With r²SCAN+rVV10, we obtain for the reaction O-H* + HfCp(NMe2)3 → O-Hf(C5H5)(NMe2)2* + HNMe2 (HfCp(NMe2)3 = (cyclopentadienyl)tris(dimethylamido)hafnium) on low-cristobalite SiO$_2$(101) carrying 4.9 single (non-geminal) silanols per nm² (1.63 nm² supercell) (remark: this method missed its lab check on barriers; a lower path may exist) an activation barrier (from the adsorbed state) of 0.11 eV and a transition-state energy (relative to the separated reactants) of -1.04 eV.